Simulation summary

Task: estimate the r2SCAN+rVV10 result for Na$_{2}$CdOF$_{2}$ [I4/mmm].
Answer: ΔH$_{f}$ -2.4 eV/atom

Task: estimate the r2SCAN+U+rVV10 result for CoSnF$_{7}$ [P2$_{1}$].
Answer: atomic volume 12 Å³ per atom

Task: estimate the r2SCAN+U+rVV10 result for CrVF7 [P-1].
Answer: ΔH$_{f}$ -3.0 eV/atom

Q: What does r2SCAN meta-GGA give for ZrB$_{8}$ [Cm]?
A: The ΔH$_{f}$ is -0.2 eV/atom.

Q: What does AFQMC on cohesion (with the RPA's size correction) give for BaAg$_{2}$O$_{2}$ [I4$_{1}$/amd]?
A: The AFQMC cohesive energy is 3.89 eV/atom and the relative correlation contribution to the cohesive energy is 54 %.

Q: What does r2SCAN+U give for NaV(PO$_{4}$)F [Pna2$_{1}$]?
A: The bulk modulus B$_{0}$ is 56 GPa.

Task: estimate the r2SCAN+rVV10 result for Cd4TlBiAs4 [P2/m].
Answer: ΔH$_{f}$ -0.1 eV/atom

Q: What does r2SCAN meta-GGA give for Na$_{3}$FeAs$_{2}$ [Ibam]?
A: The modulus of rigidity (G) is 17 GPa and the modulus of elasticity is 43 GPa.

Task: estimate the r2SCAN+U result for BaLaMnF$_{7}$ [P2$_{1}$].
Answer: max. atomic moment 4.19 μB, magnetization 0.00 T and energy of the lowest non-ferromagnetic order relative to the ferromagnetic state -14 meV per magnetic atom

Q: What does r2SCAN meta-GGA give for LiMgSc$_{5}$V$_{2}$N$_{8}$ [P3m1]?
A: The calculated band gap is 0.3 eV.

Q: What does r2SCAN+DMFT at 600 K with a fixed double counting, paramagnetic give for NbV3Mn6 [P4/mmm] (double counting: fixed, bands: r2scan, kelvin: 600)?
A: The energy gap from paramagnetic DMFT is 0.0 eV, the maximum persistent local moment μ$_{loc}$ (one Cartesian component, paramagnetic DMFT) is 0.77 μB and the largest instantaneous local magnetic moment along one axis from DMFT is 2.17 μB.

Task: estimate the r2SCAN+U result for InMoO3 [P-1].
Answer: atomic volume 13 Å³ per atom

Q: What does r2SCAN meta-GGA give for TiMo4Ga2 [R-3m]?
A: The ΔH$_{f}$ is 0.0 eV/atom.

Task: estimate the r2SCAN meta-GGA result for Ba$_{2}$SnO$_{3}$ [P2$_{1}$/c].
Answer: calculated lowest direct bandgap 2.54 eV

Task: estimate the r2SCAN+DMFT at 600 K with a fixed double counting result for MnSi$_{2}$ [P4/mmm] (double counting: fixed, bands: r2scan, kelvin: 600).
Answer: smaller of the magnetic-ion shares of the valence and conduction band edge states in DMFT, taken as 0 when no gap exists or a wide band sets it 0.00 %

Task: estimate the r2SCAN meta-GGA result for Ga$_{2}$TiO$_{2}$ [P2$_{1}$2$_{1}$2] (remark: the magnetic order is undecided).
Answer: net magnetization 0.1 Bohr magnetons per atom